| formula | symmetry | system | method | remark | result |
|---|---|---|---|---|---|
| loss of one H atom from adsorbed CHCHCHC to the Ni(111) surface, leaving CCHCHC* and H* | - | - | rev-vdW-DF2 | this method missed its lab check | Ea from the adsorbed reactant 0.52 eV |
| baddeleyite-type (P21/c) Hf0.5Zr0.5O2 with Ge substituting 6.25% of the cations and uncompensated vacancies on 3.12% of the O sites | - | stress-free, one quasi-random Hf15Zr15Ge2O62 cell | r2SCAN+rVV10 | - | mean Z* of Ge 2.90 e; mean Z* of Hf 5.19 e; mean Z* of Zr 5.26 e; mean Z* of O -2.62 e |
| MgCp2 adsorbed on bare Cu(111) | - | coverage 1.14 per nm², intact | vdW-DF2 | the same calculation in r2SCAN+rVV10 missed its lab check; partly dissociated, with a bond stretched by over 18%; at best metastable, as a reacted form is lower in r2SCAN+rVV10 | adsorption energy (negative if bound) -0.26 eV |
| clean TiO2(110) (rutile) | - | ligand transfer O* + Hacac → O-H* + acac*, which hands acac to a top Ti atom (originally bonded to 5 O), 1.15 nm² cell | rev-vdW-DF2//r2SCAN+rVV10 | not checked against measurements; sensitive to the slab's thickness | ΔE_ads before reaction (negative if bound) -1.38 eV; reaction energy relative to the separated reactants -1.87 eV |
| gaseous GeMeF2 | - | name: difluoro(methyl)germanium | ωB97M-V//ωB97X-D3(BJ) | - | Ge 4p weight in the hole orbital created by vertical ionization 37 %; Ge 4s weight in the hole orbital created by vertical ionization 23 %; F 2p weight in the hole orbital created by vertical ionization 15 %; C 2p weight in the hole orbital created by vertical ionization 15 %; vacated-MO fraction outside the free atoms' occupied AO shells (vertical ionization) 5 %; hole-orbital RMS radius (vertical ionisation) 1.7 angstrom |
| α-cristobalite SiO2(101) with 4.9 Si-CH3 per nm² | - | F atom (in C4F6; bonded to C; F-C 1.37 Å; one of 3 alike) of reacted hexafluorobutadiene (turned into C5H3F6 (with CH3 from the slab, on Si)), coverage 0.61 per nm² | r2SCAN on r2SCAN+rVV10 geometries | other products may be lower | F Bader charge (ground state) -0.67 e; net Bader charge of the core-ionized fluorine atom, core-hole charge included 0.06 e; adsorbate Bader electron gain in the core-hole state (overstates charge transfer) 0.31; initial-state F 1s CLS range over like atoms (max − min) 0.13 eV |
| CHCHCHCHC + O → CCHCHCHC + OH reaction with all species adsorbed on Ru(10-15) | - | - | optB88-vdW//rev-vdW-DF2 | not checked against measurements | ΔE_rxn (species adsorbed separately) -0.38 eV |
| process HCNH(g) + e⁻ → HNC(g) + H⁺(g) + 2e⁻ | - | parent molecule: iminomethyl radical | r2SCAN-D4//ωB97X-D3(BJ) | not checked against measurements | thermochemical reaction threshold ΔE(0 K) 15.23 eV |
| the gas-phase dissociation C2F3⁺ → CF2C + F⁺ | - | parent molecule: trifluorovinyl radical | ωB97M-V//ωB97X-D3(BJ) | not checked against measurements; a ground state's spin is unsure | 0 K dissociation energy 11.97 eV |
| TiN(111), with a full layer of NH in the places of the next N | - | reaction N-H* + SiMe3(NMe2) → N-SiMe3* + HNMe2 (first ligand exchange), 0.93 nm² cell | r2SCAN+rVV10 | this method missed its lab check on barriers | activation barrier relative to the adsorbed state 2.56 eV; ETS relative to separated reactants 1.90 eV; reverse reaction barrier relative to the adsorbed product state 1.67 eV; ΔE‡_overall, largest rise from any state to a subsequent one, desorption step included 2.56 eV |
| SiO2 (amorphous, Si:OH = 6:1, model formula Si36O75H6) | - | one Ne atom, at one cell's lowest site, centred 3.15 Å from the nearest atom of the undisturbed glass, closest contact Ne to O 3.15 Å | r2SCAN on r2SCAN+rVV10 geometries | not checked against measurements; the glass is a bond-switching model | E_sol (vs. free gas, < 0 if bound) -0.08 eV |
| intermediate of the gas-phase reaction Hf(CH3O)3Cp + HOSiH2OSiH2OH → Hf(OSiH2OSiH2OH)(CH3O)3 + CpH | - | singlet, whose only reacting bonds are the old H-O and the new Hf-O and the new H-C; path: direct proton transfer from the second OH; second reactant: a molecular model of a pair of neighbouring silanols; surface modeled: silica | PW6B95-D3(BJ)//ωB97X-D3(BJ) | not checked against measurements | H_rel (298 K, separated reactants as zero) -67.1 kJ mol⁻¹ |
| CoSi (cobalt silicide) | P2_13 | free-standing 0.76 nm thick (111) film, 12 atomic layers, unlike faces with the top one Co-terminated and cut 0.71 Å above the next Si layer | DFT (r2SCAN) | magnetic here, unlike the bulk, perhaps spuriously | relaxed interlayer spacing d_1,2 (layers numbered from the top) 0.499 angstrom; relaxed interlayer spacing d_2,3 (layers numbered from the top) 0.797 angstrom; relaxed interlayer spacing d_3,4 (layers numbered from the top) 0.850 angstrom |
| amorphous InGaZnO4 cooled from the melt at 3 K/ps | - | In atom (bonded to 5 O; 3.33 Å from the defect) at an O vacancy (charge 0; the missing O was bonded to 1 In and 2 Ga; nearest metals Ga at 1.7 Å, In at 1.9 Å, Ga at 2.4 Å, In at 3.3 Å and Ga at 3.4 Å) | LAK on r2SCAN geometries | such values missed their lab check, which had only other elements; a learned potential made the glass; the sign means little, as η is near 1 | ¹¹⁵In quadrupolar coupling constant C_Q -269 MHz |
| a-ZrO2 | - | reaction Zr-O + HCl → Zr-Cl + H-O of one molecule with one Zr-O bond, at one 2.02 Å bond picked as typical, with the attacked Zr bonded to 7 O, and the leaving O to 3 Zr at angles of 107° and 145° to the bond | r2SCAN+rVV10 | this method missed its lab check on reaction energies; a learned potential made the glass; other bonds change too; the search is unsure in glasses with a metal; the molecule falls apart with no barrier; the attacked bond doesn't fully break | free energy change of the reaction at 25 °C with every gaseous species at 1 bar 1.62 eV; free energy change of the reaction at 400 °C with every gaseous species at 1 bar 2.27 eV; free energy change of the reaction at 900 °C with every gaseous species at 1 bar 3.11 eV |
| sulfur at the coincidence-lattice interface of copper (111) with the nitrogen-terminated (111) face of TiN | - | most stable site, one solute atom per 0.66 nm², matched at 4:3 surface cells, rotated by 30°, TiN strained by -2.4% and -2.4% | DFT (r2SCAN) | an idealized interface, with no sites tried inside the TiN | nearest Cu neighbor distance of the S solute 2.26 angstrom; nearest N neighbor distance of the S solute 2.40 angstrom; Q_Bader(S solute) -0.68 e; Voronoi volume VV of solute S 11.2 Å³ |